Calculated properties

When Hf(NEtMe)4 adsorbed on amorphous Al2O3 with 7.2 F per nm² (molecular adsorbate, areal density 0.45 nm⁻²) is calculated with rev-vdW-DF2//r²SCAN+rVV10 (remark: not checked against measurements; one small patch, and a learned potential made the glass; the surface is metastable, as it has a lower form; a bond of the surface opens), the adsorption energy (negative if bound) is -2.39 eV.

When SiMe3(OEt) adsorbed on amorphous SiO2 with 2.1 OSiMe3 and 2.1 OH per nm² (coverage 0.69 per nm², intact) is calculated with RPBE-D3//r²SCAN+rVV10 (remark: not checked against measurements; one small patch, and a learned potential made the glass; the surface is metastable, as it has a lower form), the adsorption energy (negative if bound) is -0.93 eV.

When Si(100)-(2×1) with one NH₂ and one H on each dimer (NH₂ all on the same side of the row) and adsorbed HCl (molecular adsorbate, areal density 0.85 nm⁻²) is calculated with RPA+rSE@PBEsol//r²SCAN+rVV10 (remark: not checked against measurements; at best metastable, as a reacted form is lower in r2SCAN+rVV10), the adsorption energy (negative if bound) is -0.22 eV.

We ran rev-vdW-DF2 on I atom adsorbed on Ru(0001) at a Cl precoverage of 7.9 nm⁻² (periodic surface cell of 1.02 square nanometres) (remark: this method missed its lab check on clean surfaces) and found that its adsorption energy (negative if bound) is -1.92 eV and its change in adsorption energy from the clean surface (positive if weaker) is 1.78 eV.

When InMe3 adsorbed on hydroxylated monoclinic HfO2(-111), with 2.3 terminal OH, 2.3 bridging OH and 2.3 H2O per nm² (molecular adsorbate, areal density 0.76 nm⁻²) is calculated with r²SCAN+rVV10 (remark: not checked against measurements; a bond of the surface opens), the adsorption energy (negative if bound) is -1.15 eV.

When Pt(MeCp)Me3 adsorbed on β-Si3N4(0001) with 6.0 NH2 and 6.0 NH per nm² (molecular adsorbate, areal density 0.67 nm⁻²) is calculated with rev-vdW-DF2//r²SCAN+rVV10 (remark: not checked against measurements), the adsorption energy (negative if bound) is -0.52 eV.